formula & symmetry & case & method & work function [eV] \\
\hline
chalcopyrite CdSb₂Sn(101) surface & - & top layer a half layer of Cd, then Sb and Cd & r2SCAN+rVV10 & 4.04 \\
Ga₃NiRu₂(010) surface & Cmmm & top layer Ga, then Ru & r2SCAN & 4.73 \\